FeZn2 [I4/mmm], (110) surface, 3.6 Å film | r²SCAN (remark: doubtful) | spin polarisation in the vicinity of the Fermi level -7.30 %
Hf₂Ga₂Al [P4/mbm], substitutional Ti impurity at the Hf site, 1 in 16 | HSE | near-Fermi-level density of states (DOS, window half-width ≈ 0.4 eV) 0.352 states/eV per atom
Fr₂ZnTe₂ [C2/c], neutral Zn-site vacancy, 30-atom cell, from the pure elements | LDA (remark: doubtful: it includes the strain energy of another functional's geometry) | defect formation enthalpy ΔH_f 2.69 eV
Mg₃RhPt₂ [P3̄m1], neutral Rh-site vacancy, 48-atom cell | r2SCAN+SOC | near-Fermi-level density of states (DOS, window half-width ≈ 0.4 eV) 0.243 states/eV per atom
SrCaMg4As2P2 [Cmmm] | HSE | formation energy from the elements -0.90 eV/atom
SrCaZr2N4 [Imma] | LDA (remark: doubtful: it includes the strain energy of another functional's geometry) | formation energy from the elements -1.82 eV/atom
Pb₅CdSe₃Te₃ [P1], neutral Pb-site vacancy (next to 1 Se and 5 Te), 24-atom cell, from the pure elements | HSE (remark: doubtful: it includes the strain energy of another functional's geometry) | defect formation enthalpy ΔH_f 2.13 eV
HfZn8 [I4/mmm] | optB86b-vdW | near-Fermi-level density of states (DOS, window half-width ≈ 0.2 eV) 0.338 states/eV per atom